Task: estimate the DFT-r2SCAN result for a free-standing 1.43 nm thick (001) film of Ru2Al3 [I4/mmm] (10 atomic layers, both faces Al-terminated and cut 1.26 Å above the next Ru layer).
Answer: DOS at E_F 0.193 states/(eV atom)

Q: What does LDA on PBEsol geometries give for randomly placed Mg atoms on Si sites in NiSi [Pnma] (6.2 per 100 lattice sites, or 12% of the Si sites) (remark: a cell changed shape, which a film might not allow)?
A: The DOS at E_F is 0.24 states/(eV atom).

Task: estimate the LDA on PBEsol geometries result for amorphous Mo45N30O25 (melt-quenched) (remark: a learned potential made the glass).
Answer: density of states at the Fermi energy N(E_F) 0.42 states/(eV atom)

Q: What does RPBE on rescaled r²SCAN geometries give for a freestanding nanowire (growth direction [0001], diameter 1.59 nm) of WC [P6̄m2] (54 atoms per repeat, as W27C27) (remark: functionals differ widely on its moments)?
A: The DOS at E_F is 0.601 states/(eV atom).

Task: estimate the r²SCAN on PBEsol geometries result for randomly placed I atoms on Rh sites in Rh [Fm-3m] (5.8 per 100 lattice sites).
Answer: DOS at E_F 1.2 states/(eV atom)

Q: What does LDA on PBEsol geometries give for a-Ti₄₈W₁₂N₄₀ (melt-quenched) (remark: a learned potential made the glass)?
A: The density of states at the Fermi energy N(E_F) is 0.52 states/(eV atom).

Task: estimate the DFT-PBEsol result for Ge randomly substituted for Cu in Cu [Fm3̄m] (2.9 per 100 lattice sites).
Answer: DOS at E_F 0.30 states/(eV atom)

Task: estimate the DFT-PBEsol result for Ag randomly substituted for Al in AlNi [Pm3̄m] (6.1 per 100 lattice sites, or 12% of the Al sites).
Answer: DOS at E_F 0.47 states/(eV atom)

Q: What does DFT-r2SCAN give for a free-standing (001) slab, 1.07 nm thick, of TiSi₂ [Fddd] (with a the shortest axis and c the longest, 5 atomic layers, with 5.1 Cl atoms/nm² adsorbed in an ordered layer on the top face)?
A: The density of states at the Fermi energy per conductor atom is 0.298 states/(eV atom).

Task: estimate the r²SCAN on PBEsol geometries result for randomly distributed Zr vacancies in Zr₂Si [I4/mcm] (6.2 per 100 lattice sites, or 9% of the Zr sites, begun with parallel moments) (remark: from only one cell; not fully relaxed; this functional tends to overestimate metals' moments; relaxed without spin).
Answer: DOS at E_F 0.64 states/(eV atom)

Q: What does DFT-r2SCAN give for a free-standing 1.19 nm thick (110) film of ZrSi2 [Cmcm] (20 atomic layers, both faces Si-terminated and cut 0.37 Å above the next Si layer)?
A: The DOS at E_F is 0.276 states/(eV atom).

Task: estimate the DFT-r2SCAN result for a free-standing (112) slab, 0.91 nm thick, of TiAl₃ [I4/mmm] (D022 structure, 4 atomic layers) (remark: magnetic here, unlike the bulk, perhaps spuriously; functionals differ widely on its moments).
Answer: DOS at E_F 0.463 states/(eV atom)

Q: What does RPBE on rescaled r²SCAN geometries give for a free-standing (001) slab, 1.11 nm thick, of HfAl₃ [I4/mmm] (D022 structure, 5 atomic layers, both faces Al-terminated)?
A: The DOS at E_F is 0.385 states/(eV atom).

Q: What does r²SCAN on PBEsol geometries give for Ta randomly substituted for Al in Al [Fm3̄m] (2.9 per 100 lattice sites)?
A: The DOS at E_F is 0.38 states/(eV atom).

Q: What does LDA on PBEsol geometries give for amorphous Ir30Ta45N25 (melt-quenched) (remark: a learned potential made the glass)?
A: The density of states at the Fermi energy N(E_F) is 0.49 states/(eV atom).

Q: What does LDA on PBEsol geometries give for a-Ru₃₆Ta₂₄C₄₀ (melt-quenched) (remark: some light atoms bonded to each other; a learned potential made the glass)?
A: The density of states at the Fermi energy N(E_F) is 0.48 states/(eV atom).

Task: estimate the r²SCAN on PBEsol geometries result for randomly placed F atoms on N sites in HfN [Fm-3m] (2.9 per 100 lattice sites, or 6% of the N sites).
Answer: DOS at E_F 0.30 states/(eV atom)

Q: What does LDA on PBEsol geometries give for a-Al₃V (melt-quenched, begun with parallel moments) (remark: a learned potential made the glass)?
A: The density of states at the Fermi energy N(E_F) is 0.59 states/(eV atom) and the energy above the I4/mmm crystal is 0.240 eV/atom.

Task: estimate the DFT-PBEsol result for Al randomly substituted for Pt in Al₂Pt [Fm3̄m] (5.8 per 100 lattice sites, or 17% of the Pt sites).
Answer: DOS at E_F 0.37 states/(eV atom)

Q: What does LDA on PBEsol geometries give for randomly placed Al atoms on Co sites in CoAl [Pm-3m] (6.1 per 100 lattice sites, or 12% of the Co sites, begun with parallel moments)?
A: The DOS at E_F is 0.59 states/(eV atom).

Q: What does PBEsol on rescaled r²SCAN geometries give for a free-standing (110) slab, 1.78 nm thick, of ZrN [Fm3̄m] (11 atomic layers)?
A: The DOS at E_F is 0.442 states/(eV atom).

Task: estimate the LDA on PBEsol geometries result for a-Ta₆₀Al₁₅N₂₅ (melt-quenched) (remark: a learned potential made the glass).
Answer: density of states at the Fermi energy N(E_F) 0.49 states/(eV atom)

Task: estimate the DFT-PBEsol result for Ru randomly substituted for Ta in Ta [Im3̄m] (6.0 per 100 lattice sites).
Answer: DOS at E_F 1.1 states/(eV atom)

Q: What does DFT-r2SCAN give for a free-standing (101̄0) slab, 1.91 nm thick, of Re [P6₃/mmc] (16 atomic layers, both faces Re-terminated and cut 0.80 Å above the next layer)?
A: The DOS at E_F is 0.763 states/(eV atom).